Simulation summary

Ge<sub>3</sub>Si<sub>5</sub> in P3m1; GW (G0W0 from PBE); theoretical lowest direct bandgap: 0.919 eV